* monoclinic Lu4Te3S3 (Pm, No. 6): PBEsol+D3(BJ) electron effective mass 0.46 electron masses
* trigonal Mn2Cd2SeTe3 (P3m1, No. 156): DFT (PBEsol) (remark: not the ground state; doubtful: the gap is so narrow that the bands may be inverted) electron effective mass 0.05 electron masses